3C-SiC(001)-2×1 with H on all other surface sites, reaction Al(CH3)3(g) → Al(CH3)2* + CH3* (dissociative adsorption) at the two atoms of one dimer (bare Si and bare Si), surface supercell of 1.52 nm²
functional: r²SCAN+rVV10
ΔZPE_ads before reaction: 0.08 eV
ZPE correction to the reaction energy, separated reactants → product: 0.09 eV

P on Si's site with added H near the SiO₂/Si(001) interface, model 3, 3.4 Å from interface 1 on the Si side
functional: TASK
remark: one site in one model; one charge is only metastable; the same calculation in HSE06 missed its lab check
E_t − E_v (+2/0), Si: -0.04 eV
E_t − E_v (+1/0), Si: -0.18 eV

complex formation equilibrium [Ti(H₂O)₆]³⁺ + C₄H₄O₆²⁻ ⇄ [Ti(C₄H₄O₆)(H₂O)₄]⁺ + 2 H₂O in aqueous medium, ligand, in any protonation state: L-tartrate
functional: ωB97M-V/SMD//B3LYP-D4 with 12 explicit outer waters
remark: this method missed its lab check; the method's mean absolute error on like measurements is 2.5 log units
decadic logarithm of the complexation constant at 25 °C: 7.9
standard Gibbs free energy of reaction at 25 °C: -45.2 kJ/mol

SnF₄ (001), reaction Sn* + 4 F* + 2 Hdmae(g) → Sn vacancy + SnF2(dmae)2(g) + 2 HF(g) (dmae = 2-dimethylaminoethoxide) at a top Sn atom (originally bonded to 6 F), cell area 1.65 nm²
functional: r²SCAN+rVV10
remark: this method missed its lab check on which materials etch
energy change of the overall reaction per etched atom: 3.21 eV